Computed values

- Al3ZnPt4Ce2 (space group P-4m2): GGA-PBEsol electron spin polarization in an energy window around E_F 37.60 %, max. atomic spin moment m_s 0.455 μ_B
- Fe6TiGe4Si2 (space group P6/mmm), uniaxial [1-100] strain of +3%: HSE06 hybrid DFT electron spin polarization in an energy window around E_F 4.86 %
- Ni5Pr (space group P6/mmm), biaxially strained by +0.8% in the (0001) plane: MGGAC (remark: doubtful) electron spin polarization in an energy window around E_F -45.56 %, max. atomic spin moment m_s 1.843 μ_B
- AlCu4Ni2 (space group R3m), biaxially strained by -2.4% in the (0001) plane: OFR2 (remark: doubtful) electron spin polarization in an energy window around E_F -24.75 %
- Hf3FeIr2 (space group P4/mmm), +2.4% biaxial strain in the (001) plane: r2SCAN meta-GGA electron spin polarization in an energy window around E_F 23.21 %, max. atomic spin moment m_s 1.575 μ_B, energy relative to the unstrained structure 12.29 meV atom⁻¹, mean in-plane normal stress in the tension-positive convention 4.062 GPa
- Ni2CoFe2Mn (space group Pmmm): GGA-PBEsol electron spin polarization in an energy window around E_F -49.65 %, max. atomic spin moment m_s 3.218 μ_B
- Ni2NpGe2 (space group I4/mmm): GGA-PBEsol (remark: not the ground state) electron spin polarization in an energy window around E_F 57.14 %
- CuLa2N3 (space group Immm): GGA-PBEsol (remark: doubtful) electron spin polarization in an energy window around E_F -19.32 %
- CoMg3O6 (space group R-3), at the lattice parameters of Mg3IrO6: r2SCAN meta-GGA electron spin polarization in an energy window around E_F -94.96 %, max. atomic spin moment m_s 1.634 μ_B
- CuMn4Hf5 (space group P4/mmm), uniaxial [110] strain of +2.4%: GGA-PBEsol electron spin polarization in an energy window around E_F -36.25 %, axial stress under uniaxial loading (tensile positive) 3.331 GPa
- GaCoF6 (space group R-3), -0.75% uniaxial strain along [0001]: v2-sregTM electron spin polarization in an energy window around E_F -99.98 %, max. atomic spin moment m_s 3.194 μ_B
- CaEuFe4Si4 (space group Cmmm), -3% biaxial strain in the (010) plane, other dimensions held: GGA-PBEsol electron spin polarization in an energy window around E_F -0.36 %, max. atomic spin moment m_s 6.517 μ_B, mean in-plane normal stress in the tension-positive convention -9.783 GPa
- EuAgSF (space group P4/nmm): MGGAC electron spin polarization in an energy window around E_F 98.05 %, max. atomic spin moment m_s 6.553 μ_B
- Co3Zr (space group Pm-3m): GGA-PBEsol (remark: doubtful) electron spin polarization in an energy window around E_F -64.86 %
- CuPt6Cr (space group Fm-3m), under 4 GPa: GGA-PBEsol electron spin polarization in an energy window around E_F 21.04 %, max. atomic spin moment m_s 2.330 μ_B
- GaNiMg2O6 (space group R3), at the lattice parameters of Mg2PtGaO6: SCAN electron spin polarization in an energy window around E_F -99.38 %, max. atomic spin moment m_s 0.234 μ_B
- Yb2Eu2Bi2O (space group I4/mmm), +3% biaxial strain in the (001) plane: GGA-PBEsol (remark: 4f moments left out) electron spin polarization in an energy window around E_F 98.10 %, max. atomic spin moment m_s 6.623 μ_B, energy relative to the unstrained structure 16.15 meV atom⁻¹, mean in-plane normal stress in the tension-positive convention 3.293 GPa
- MoNaF6 (space group Fm-3m): DFT-LDA electron spin polarization in an energy window around E_F 99.81 %, max. atomic spin moment m_s 0.781 μ_B
- Al2Co3Fe (space group P4/mmm), uniaxial [001] strain of +0.5%: MGGAC (remark: doubtful) electron spin polarization in an energy window around E_F 32.38 %
- Co4FeV3 (space group I4/mmm): GGA-PBEsol (remark: doubtful) electron spin polarization in an energy window around E_F -3.84 %
- VKCs2Br6 (space group Fm-3m), at the lattice parameters of Cs2KVCl6: r2SCAN meta-GGA electron spin polarization in an energy window around E_F 100 %, max. atomic spin moment m_s 1.919 μ_B
- Pt7Co (space group Fm-3m), biaxially strained by +2% in the (001) plane: HISS electron spin polarization in an energy window around E_F -33.74 %, max. atomic spin moment m_s 2.570 μ_B
- InCu2Gd2 (space group P4/mbm): HSE12s (remark: doubtful) electron spin polarization in an energy window around E_F 12.65 %
- BaV3O8 (space group C2/m): BEEF-vdW electron spin polarization in an energy window around E_F 90.87 %, max. atomic spin moment m_s 0.862 μ_B